## SnC3 (P-4m2)
BLYP results
shear modulus (Hill average): 94.71 GPa
Young's modulus (Hill average): 237.8 GPa
elastic constant C11: 327.2 GPa
elastic constant C12: 32.09 GPa
elastic constant C13: 89.21 GPa

## B2NP (P3m1)
DFT (LDA) results
shear modulus (Hill average): 204.4 GPa
Young's modulus (Hill average): 472.6 GPa
elastic constant C11: 490.9 GPa
elastic constant C12: 88.53 GPa
elastic constant C13: 58.22 GPa

## Zn4SnSiO8 (I-4)
MACE-MPA-0 (machine-learned potential) results
shear modulus (Hill average): 33.65 GPa
Young's modulus (Hill average): 91.60 GPa
elastic constant C11: 133.5 GPa
elastic constant C12: 98.73 GPa
elastic constant C13: 95.58 GPa
elastic constant C33: 142.9 GPa

## tetragonal MnNi3Al2 (P4/mmm)
PET-OMat-S (machine-learned potential) results
shear modulus (Hill average): 52.15 GPa
Young's modulus (Hill average): 140.6 GPa
elastic constant C11: 171.1 GPa
elastic constant C12: 145.4 GPa
elastic constant C13: 143.4 GPa
elastic constant C33: 181.2 GPa